Calculated properties

| compound | symmetry | system | functional | remark | top zone-centre optical mode [cm⁻¹] |
|---|---|---|---|---|---|
| HgCdSeTe | Pmm2 | on the lattice of HgZnSeTe | PBEsol | without LO-TO splitting | 211 |